Q: What does r²SCAN+rVV10 give for the (100) PtICl surface in P1̄, #2?
A: The ionization potential (IP) is 5.96 eV.

Task: estimate the G₀W₀@r²SCAN result for Li₂SiF₆ in P321, #150.
Answer: calculated E_g^QP (G₀W₀) 14.45 eV

Q: What does DFT (r2SCAN) give for the (010) surface of Zn15SnSi8O32 in P1?
A: The surface energy per unit area is 0.72 J/m2.

Task: estimate the DFT (r2SCAN) result for Zr5O2N in C2/c.
Answer: shear modulus 110 GPa and modulus of elasticity 275 GPa